Computed values

At the HSE06 level, arsenic at the silicon position next to aluminum at the silicon position (As_Si–Al_Si) in α-quartz SiO2 (space group P3221, No. 154) (charge -1, spin 1/2, about C1 symmetry, nucleus: O with 1 Si at 1.61 Å and 1 As at 1.84 Å, 1.84 Å from the atom with the most spin) (remark: this charge is never the stable one) shows an isotropic hyperfine interaction with the oxygen-17 nucleus of -135 MHz, an electron–nuclear dipolar coupling constant T for ¹⁷O (A∥ = A_iso + 2T) of -36.8 MHz, a ¹⁷O NQCC of -5.78 MHz, an asymmetry of the EFG tensor of 0.66, a Voronoi atomic spin population ρ of 0.215 electrons and a s contribution to the site's PAW-sphere spin magnetisation of 0.016 electrons.

According to PBEsol on HSE06 geometries, an interstitial hydrogen atom next to an interstitial fluorine atom (H_i–F_i) in monoclinic HfO2 (space group P21/c, No. 14) (charge -1, spin 1/2, about C1 symmetry, nucleus: O with 4 Hf at 2.14 to 2.27 Å, 2.15 Å from the atom with the most spin) (remark: this charge is never the stable one) has an isotropic hyperfine interaction with the oxygen-17 nucleus of 0.34 MHz, an electron–nuclear dipolar coupling constant T for ¹⁷O (A∥ = A_iso + 2T) of -5.64 MHz, a ¹⁷O NQCC of 0.29 MHz and a Voronoi atomic spin population ρ of 0.070 electrons.

According to DD-PBE0 on HSE06 geometries, Sn on Al's site in α-Al2O3 (space group R-3c) (charge 0, spin 1/2, about C3 symmetry, nucleus: O with 3 Al at 1.82 to 1.93 Å and 1 Sn at 2.07 Å, 2.07 Å from the atom with the most spin, mean of 3 alike) (remark: this charge is never the stable one) has an isotropic hyperfine interaction with the oxygen-17 nucleus of -141 MHz, an electron–nuclear dipolar coupling constant T for ¹⁷O (A∥ = A_iso + 2T) of -22.1 MHz, a ¹⁷O NQCC of 2.10 MHz and a Voronoi atomic spin population ρ of 0.134 electrons.